In2TeS (P21/m) by PBE+D2 (remark: doubtful: it includes the strain energy of another functional's geometry) → E − E(Fmmm ordering) -19.28 meV atom⁻¹